First-principles data

| Formula | Space group | Functional | Result |
|---|---|---|---|
| tetragonal Li2OSbSc | P4/mmm | DFT (r2SCAN) | mean Bader charge (Li) 0.88 e; mean Bader charge (Sc) 1.73 e; mean Bader charge (Sb) -1.91 e; mean Bader charge (O) -1.58 e |
| rhombohedral gold bismuth selenide AuBi2Se | R-3m | r²SCAN+rVV10 | interband ε2 (0.5 eV) 88; interband ε2 (0.75 eV) 62; interband ε2 (1 eV) 24; interband ε2 (1.25 eV) 13; interband ε2 (1.5 eV) 22; interband ε2 (2 eV) 30 |